DFT results

Formula, Space group, Theory, Result
Pb₂HgSnSe₄, "P2/m, #10", r2SCAN meta-GGA, mean distance from the Hg site to its 6 nearest neighbours 2.950 Å
Sr₉P₅N, "Cm, #8", PET-OMat-S (machine-learned potential), formation energy -0.94 eV/atom